Simulation summary

Q: What does DFT-PBEsol give for Ni diffusion along the Σ5 (310)[001] symmetric tilt grain boundary in fcc Rh (remark: the same calculation in r2SCAN missed its lab check)?
A: The energy barrier for Ni interstitial or interstitialcy migration along [001] is 1.10 eV.